Calculated properties

Formula	Symmetry	Theory	Result
2H-vanadium disulfide	-	r2SCAN+rVV10	abs(CQ) for S 8.78 MHz; highest zero-field quadrupole resonance frequency of the S nuclei 4.39 MHz
MnN₂Na₂	Ibam	r²SCAN	abs(CQ) for Mn 12.7 MHz; highest zero-field quadrupole resonance frequency of the Mn nuclei 3.57 MHz; principal EFG component Vzz at the N site 1.87 ×10²¹ V/m²; nitrogen electric field gradient (EFG) asymmetry parameter 0.77; abs(CQ) for N 0.924 MHz; highest zero-field quadrupole resonance frequency of the N nuclei 0.871 MHz